Calculated properties

CHGNet 0.3.0 (machine-learned potential) run on ordered Mo0.75W0.25Si2 (Immm, No. 71), +1.5% biaxial strain in the (010) plane finished: energy relative to the unstrained cell = 3.209 meV/atom, mean in-plane stress, positive in tension = 2.634 GPa
PET-OMAD-S (machine-learned potential) run on Si8C7Ge (Pm, No. 6), +1% biaxial strain in the (001) plane finished: energy relative to the unstrained cell = 3.290 meV/atom, mean in-plane stress, positive in tension = 4.473 GPa
Stillinger-Weber (force field) run on ordered CdS0.5Te0.5 (P3m1, No. 156), +4.5% biaxial strain in the (0001) plane finished: energy relative to the unstrained cell = 34.30 meV/atom, mean in-plane stress, positive in tension = 4.062 GPa
rigid-ion Morse (force field) run on TiGeSiO6 (P2, No. 3), -3.6% uniaxial strain along [001] finished: energy relative to the unstrained cell = 5.864 meV/atom, uniaxial stress, positive in tension = -3.068 GPa
MACE-MPA-0 (machine-learned potential) run on 4H-Ge (P6_3/mmc, No. 194), +0.75% biaxial strain in the (10-10) plane finished: energy relative to the unstrained cell = 1.292 meV/atom, mean in-plane stress, positive in tension = 1.159 GPa
LDA run on Bi2Se3 (Pnma, No. 62), -4.5% biaxial strain in the (010) plane finished: energy relative to the unstrained cell = 23.50 meV/atom, mean in-plane stress, positive in tension = -3.323 GPa
LDA run on ordered W0.5Mo0.5STe (P-6m2, No. 187), -0.5% uniaxial strain along [0001] finished: energy relative to the unstrained cell = 0.125 meV/atom, uniaxial stress, positive in tension = -0.301 GPa
GGA-PBEsol run on Ag2CuSn (Pmm2, No. 25), +0.8% biaxial strain in the (001) plane (remark: doubtful) finished: energy relative to the unstrained cell = 0.651 meV/atom
GFN1-xTB (tight binding) run on Pt3TeS2Se3, atomically thin sheet, -2% biaxial strain in its plane finished: energy relative to the unstrained cell = 6.483 meV/atom, mean in-plane stress, positive in tension = -1.330 N/m
PET-OMat-S (machine-learned potential) run on MoAl2 (P4/mmm, No. 123), +1.5% biaxial strain in the (001) plane, other dimensions held finished: energy relative to the unstrained cell = 6.006 meV/atom, mean in-plane stress, positive in tension = 3.179 GPa
CHGNet 0.3.0 (machine-learned potential) run on VCrCl6, atomically thin sheet, +0.75% biaxial strain in its plane finished: energy relative to the unstrained cell = 0.309 meV/atom, mean in-plane stress, positive in tension = 0.164 N/m
GFN1-xTB (tight binding) run on hcp Cu, +1.5% biaxial strain in the (10-10) plane finished: energy relative to the unstrained cell = 1.932 meV/atom, mean in-plane stress, positive in tension = 1.283 GPa
SevenNet-l3i5+D3(BJ) (machine-learned potential) run on ordered InGa0.5Al0.5O3 (Cm, No. 8), +2% biaxial strain in the (001) plane, other dimensions held finished: energy relative to the unstrained cell = 9.751 meV/atom, mean in-plane stress, positive in tension = 6.210 GPa
MEAM (force field) run on Ti4C3 (R3m, No. 160), -1% uniaxial strain along [0001] (remark: doubtful: it relaxed to a cell whose proportions differ from the given one's by over 8%) finished: energy relative to the unstrained cell = 1.147 meV/atom, uniaxial stress, positive in tension = -3.043 GPa
EAM (force field) run on Mo3Ag (P2/m, No. 10), +3% uniaxial strain along [100] finished: energy relative to the unstrained cell = 10.04 meV/atom, uniaxial stress, positive in tension = 6.508 GPa
PET-MAD-S 1.6 (machine-learned potential) run on LaAlRu (Imma, No. 74), +2.25% biaxial strain in the (001) plane finished: energy relative to the unstrained cell = 9.832 meV/atom, mean in-plane stress, positive in tension = 3.373 GPa